DFT results

Task: estimate the r2SCAN result for Cd4S2SeTe (Cm) (-2% biaxial strain in the (001) plane).
Answer: strain energy 5.166 meV atom⁻¹ and mean in-plane stress σ∥ (positive = tensile) -1.351 GPa

Q: What does PBEsol+D3(BJ) give for chalcopyrite CuInSe2 (I-42d) (+0.75% uniaxial strain along [110])?
A: The strain energy is 0.205 meV atom⁻¹ and the stress along the uniaxial loading direction (positive for tension) is 0.459 GPa.

Task: estimate the MACE-MPA-0 (machine-learned potential) result for ScPb2TaO6 (Pmm2, #25) (+1% (001) biaxial strain).
Answer: strain energy 1.949 meV atom⁻¹ and mean in-plane stress σ∥ (positive = tensile) 2.203 GPa

Q: What does PBE give for cadmium(II) telluride (CdTe) (ε_[111] = -3%, uniaxial)?
A: The strain energy is 4.826 meV atom⁻¹ and the stress along the uniaxial loading direction (positive for tension) is -1.406 GPa.

Q: What does PET-OMat-S (machine-learned potential) give for In2AlGaAs4 (Pm) (+0.75% biaxial strain in the (010) plane)?
A: The strain energy is 1.056 meV atom⁻¹ and the mean in-plane stress σ∥ (positive = tensile) is 0.828 GPa.

Task: estimate the PET-OMAD-S (machine-learned potential) result for CaPd2Ge2 (I4/mmm, #139) (+3% (001) biaxial strain).
Answer: strain energy 9.518 meV atom⁻¹ and mean in-plane stress σ∥ (positive = tensile) 2.648 GPa

Task: estimate the EAM (force field) result for Pt2NiAg2Cu7 (Pmmm, #47) ((001) plane strained biaxially by -3.6%, remaining dimensions unchanged).
Answer: strain energy 28.90 meV atom⁻¹ and mean in-plane stress σ∥ (positive = tensile) -11.37 GPa

Q: What does PBE+D3(BJ) give for K5AgSe3 (P-62m, #189) (-0.75% (0001) biaxial strain)?
A: The strain energy is 0.723 meV atom⁻¹ and the mean in-plane stress σ∥ (positive = tensile) is -0.454 GPa.

Task: estimate the PBEsol result for Sc3In2N5 (I4/mmm) (+2% biaxial strain in the (001) plane).
Answer: strain energy 9.851 meV atom⁻¹ and mean in-plane stress σ∥ (positive = tensile) 6.556 GPa

Task: estimate the rigid-ion Morse (force field) result for Ba2ZrTiO6 (Fm-3m, #225) (ε_[111] = -1.5%, uniaxial).
Answer: strain energy 2.551 meV atom⁻¹ and stress along the uniaxial loading direction (positive for tension) -3.982 GPa

Q: What does PET-OMat-S (machine-learned potential) give for Cd2MgS3 (P3m1) (+1.2% biaxial strain in the (0001) plane)?
A: The strain energy is 2.108 meV atom⁻¹ and the mean in-plane stress σ∥ (positive = tensile) is 1.112 GPa.

Task: estimate the PBEsol result for MgZn2O3 (P63mc) (+2.4% uniaxial strain along [1-100]).
Answer: strain energy 2.494 meV atom⁻¹ and stress along the uniaxial loading direction (positive for tension) 2.947 GPa

Task: estimate the MACE-MPA-0 (machine-learned potential) result for La2RuAlO6 (I4/m) (+0.75% biaxial strain in the (001) plane).
Answer: strain energy 1.085 meV atom⁻¹ and mean in-plane stress σ∥ (positive = tensile) 1.912 GPa

Task: estimate the r2SCAN result for La2ScAlO6 (I4/m, #87) (+1.6% (001) biaxial strain).
Answer: strain energy 5.674 meV atom⁻¹ and mean in-plane stress σ∥ (positive = tensile) 4.864 GPa

Task: estimate the PBE+D3(BJ) result for Sn3SSe5 (P3m1, #156) (+2% (0001) biaxial strain).
Answer: strain energy 6.725 meV atom⁻¹ and mean in-plane stress σ∥ (positive = tensile) 2.085 GPa

Q: What does PBEsol give for ScCu2InO4 (C2/m, #12) (+2.4% (100) biaxial strain)?
A: The strain energy is 8.218 meV atom⁻¹ and the mean in-plane stress σ∥ (positive = tensile) is 4.285 GPa.

Q: What does MEAM (force field) give for MnFeCoNi (Pmm2, #25) (+1.6% uniaxial deformation along [100], cell otherwise fixed)?
A: The strain energy is 2.440 meV atom⁻¹ and the stress along the uniaxial loading direction (positive for tension) is 4.146 GPa.

Task: estimate the PBE+D3 result for silicon(IV) oxide (SiO2) (C2/c, #15) (-0.75% (001) biaxial strain).
Answer: strain energy 0.710 meV atom⁻¹ and mean in-plane stress σ∥ (positive = tensile) -0.606 GPa

Q: What does PET-MAD-S 1.6 (machine-learned potential) give for AuCuSn2 (R-3, #148) (+1% (0001) biaxial strain)?
A: The strain energy is 1.847 meV atom⁻¹ and the mean in-plane stress σ∥ (positive = tensile) is 1.409 GPa.

Task: estimate the MACE-MPA-0 (machine-learned potential) result for SnSi6C7 (R3m, #160) ((11-20) plane strained biaxially by +2%, remaining dimensions unchanged).
Answer: strain energy 13.72 meV atom⁻¹ and mean in-plane stress σ∥ (positive = tensile) 9.284 GPa

Task: estimate the PBE result for Hf2ZrTiO8 (Pmm2) (+1.5% uniaxial strain along [100]).
Answer: strain energy 2.192 meV atom⁻¹ and stress along the uniaxial loading direction (positive for tension) 3.569 GPa

Task: estimate the PET-MAD-S 1.6 (machine-learned potential) result for CsCl-type BeNi (+0.8% (001) biaxial strain).
Answer: strain energy 1.099 meV atom⁻¹ and mean in-plane stress σ∥ (positive = tensile) 2.464 GPa

Q: What does rev-vdW-DF2 give for marcasite-type ruthenium diantimonide (-1% (001) biaxial strain)?
A: The strain energy is 4.177 meV atom⁻¹ and the mean in-plane stress σ∥ (positive = tensile) is -3.032 GPa.

Q: What does PBE give for a sheet of MoSSe (+1% biaxial strain in its plane)?
A: The strain energy is 2.833 meV atom⁻¹ and the average in-plane stress (tensile positive) is 1.456 N/m.

Task: estimate the PET-OMat-S (machine-learned potential) result for LaCrGe3 (P63/mmc, #194) (+1.5% (10-10) biaxial strain).
Answer: strain energy 4.295 meV atom⁻¹ and mean in-plane stress σ∥ (positive = tensile) 2.300 GPa

Task: estimate the MACE-MPA-0 (machine-learned potential) result for NaSr3BiO6 (R-3c) (+1.2% uniaxial strain along [1-100]).
Answer: strain energy 0.625 meV atom⁻¹ and stress along the uniaxial loading direction (positive for tension) 1.039 GPa

Q: What does PET-OMat-S (machine-learned potential) give for Sc2InGaS6 (Cm, #8) (-2% (001) biaxial strain)?
A: The strain energy is 4.674 meV atom⁻¹ and the mean in-plane stress σ∥ (positive = tensile) is -1.708 GPa.

Task: estimate the PET-OMAD-S (machine-learned potential) result for WMo2N3 (Cmc21, #36) (-0.75% (001) biaxial strain).
Answer: strain energy 2.100 meV atom⁻¹ and mean in-plane stress σ∥ (positive = tensile) -4.629 GPa

Task: estimate the PET-OMAD-S (machine-learned potential) result for Bi3Sb (R3m, #160) (+0.5% (0001) biaxial strain).
Answer: strain energy 0.368 meV atom⁻¹ and mean in-plane stress σ∥ (positive = tensile) 0.338 GPa

Task: estimate the r2SCAN result for Cs2Tl2Br3Cl3 (Fmm2, #42) (ε_[010] = +1.6%, uniaxial).
Answer: strain energy 0.808 meV atom⁻¹ and stress along the uniaxial loading direction (positive for tension) 0.498 GPa

Task: estimate the SevenNet-l3i5 (machine-learned potential) result for L11 PdPt (R-3m) (+3% shear strain between [11-20] and [0001]).
Answer: strain energy 1.920 meV atom⁻¹ and σ_shear 1.321 GPa

Task: estimate the GFN1-xTB (tight binding) result for IrCoNi2Si4 (Pm) (+2.4% biaxial strain in the (001) plane) (remark: doubtful: it relaxed to a cell whose proportions differ from the given one's by over 8%).
Answer: strain energy 9.172 meV atom⁻¹ and mean in-plane stress σ∥ (positive = tensile) 4.102 GPa